First-principles data

Crystal & Symmetry & Method & Volume per atom [A^3/atom] \\
\hline
NbCrO4 & I4_1md, no. 109 & r2SCAN+U & 10.9 \\